H-covered InP(001)-2×2, neutral Se atom on P's site, one H on each dimer, 1.39 nm² cell
functional: r²SCAN+rVV10
remark: the dopant has lost some of that site's bonds
mean length of the Se atom's bonds to the host (in the top atomic layer (a threefold site next to one anion)): 2.61 Å